DFT results

According to r2SCAN, PdAu2Pb2 (C2/c) has a mean atomic volume of 21.5 Å3/atom.